DFT results

(1 0 0)-oriented ordered CdSe0.8Te0.2 surface (No. 82), 19.5 Å film; GAM (remark: doubtful: it includes the strain energy of another functional's geometry); surface energy 0.52 J/m2
(1 0 1)-oriented Gd2O2Te surface (No. 139), 3.7 Å film; r²SCAN; ionization energy 3.66 eV
ZrF4 (P21/c); r²SCAN; theoretical band gap 6.25 eV
(10-10)-oriented Sb2ZnZr6 surface (No. 189), 13.2 Å film; GGA-PBEsol; work function 3.76 eV
AuNiSn2 (No. 59); SevenNet-l3i5 (machine-learned potential); lowest optical phonon at the zone centre (negative if imaginary) 23.02 cm⁻¹
Y2VAsO8 (I-4m2), neutral O interstitial, 36-atom cell; DD-r2SCANH; theoretical widest gap near the Fermi level 5.654 eV; theoretical gap between filled and empty levels 5.654 eV
Ge2O8ScTa (No. 119), neutral H interstitial defect (H_i), 24-atom cell, from the pure elements; HSE (remark: doubtful: it includes the strain energy of another functional's geometry); defect formation energy 1.76 eV
Al4Cu2IrNi (No. 35), substitutional Pt impurity at the Ir site (PtIr), 1 in 4; rMS-RPBEl; density of states within about 0.4 eV of the Fermi level 0.273 states/eV per atom
Cd2MgS3 (No. 156), substitutional N impurity at the S site (NS) (site 1 of 6), 1 in 18; r²SCAN; lattice constant a 4.076 Å; lattice constant c 19.88 Å; mean distance from the doped site to its 4 nearest neighbours 2.104 Å; change in volume per atom -2.871 %
ZrTeS4 (P2/m); HSE06+D3; mean spacing of the layers 5.970 Å
half-Heusler MgNiSb, substitutional Cd impurity at the Mg site (CdMg), 12.5% Cd; HSE; density of states within about 0.4 eV of the Fermi level 0.361 states/eV per atom
MgNi2O4 (No. 12), neutral vacancy on the Ni sublattice (VNi) (site 2 of 3), 28-atom cell; GGA-PBEsol; density of states within about 0.4 eV of the Fermi level 0.467 states/eV per atom; spin polarisation near the Fermi level 33.97 %; net spin moment of the cell 3.981 μB; largest spin moment on one atom 1.190 μB